At the r2SCAN+rVV10 level, Mg5InBi4 (No. 164) shows a shear modulus of 14 GPa and a Young's modulus of 38 GPa.
At the HSE06 hybrid DFT level, Ba15V32Sb2O83(SeO3)15 (Pm) shows a calculated band gap of 1.87 eV.
At the r2SCAN meta-GGA level, Ti4CuO2 (No. 194) shows a volume of 12.2 Å³/atom.
According to r2SCAN meta-GGA, Ba4Sn2RuO10 (No. 139) has a density of 6.96 g/cm³, an energy above competing phases of 26 meV/atom, a cohesive energy of 5.28 eV/atom and a states at Fermi level of 0.13 per eV per atom.